{"compound": "indium oxide", "space_group": "Pnma", "method": "PBE", "energy difference ΔE with respect to the Pbca phase [meV atom⁻¹]": 182.5}
{"compound": "tetragonal tungsten trioxide", "space_group": "P4/nmm", "method": "r2SCAN", "energy difference ΔE with respect to the Pbca phase [meV atom⁻¹]": 6.66}
{"compound": "anatase HfO2", "space_group": "I41/amd", "method": "MACE-MPA-0 (machine-learned potential)", "energy difference ΔE with respect to the Pbca phase [meV atom⁻¹]": -3.28}
{"compound": "titanium dioxide", "space_group": "Pnma", "method": "PBEsol", "energy difference ΔE with respect to the Pbca phase [meV atom⁻¹]": 47.66}
{"compound": "palladium disulfide", "space_group": "P3̄m1", "method": "MACE-MPA-0 (machine-learned potential)", "remark": "doubtful: it includes the strain energy of another functional's geometry", "energy difference ΔE with respect to the Pbca phase [meV atom⁻¹]": 123.7}
{"compound": "CdSb", "space_group": "F-43m", "method": "PW91", "remark": "doubtful: it includes the strain energy of another functional's geometry", "energy difference ΔE with respect to the Pbca phase [meV atom⁻¹]": 215.3}